crystal	space group	case	theory	computed lowest direct bandgap [eV]	experiment
ordered Sn0.5GeSi1.5N4	Pm	under uniaxial strain of -3% in the [100] direction, other dimensions fixed	HSE06@PBE	4.276	-
ordered InGa0.5Al0.5S3	P-6m2	-	LAK	1.295	-
ordered Sn0.25Ge0.75Te	Pm	-	DFT-PBEsol	0.214	-
SiSn	P63mc	-	DFT-HSE06	0.690	-
cubic GeTiO3	-	-	B3LYP	3.683	-
LaAgOS (lanthanum silver oxysulfide)	P4/nmm	-	LDA+U	1.165	-
ordered In0.25Ga0.25Al0.5As0.75Sb0.25	P21	under an applied pressure of 6 GPa	DFT (LDA)	0.808	-
zinc blende silicon carbide	-	-	r2SCAN+D3(BJ)	5.075	smallest direct gap = 6.0 eV (cubic, 300 K)